Calculated properties

rev-vdW-DF2//r2SCAN+rVV10 predicts that the etch step (*CH2)(*O)2SiF + CH3F(g) → (*O)2SiF2 + *CH2(CH3) (CH3F breaking the Si-C back bond; CH2 in place of one of the site's O neighbours) on SiO2(101) (α-cristobalite) with a surface hydroxyl density of 4.9 nm⁻² in the form of single silanols (lateral cell area of 1.63 nm²) (remark: not checked against measurements) has an E_ads before reaction (negative = bound) of -0.30 eV.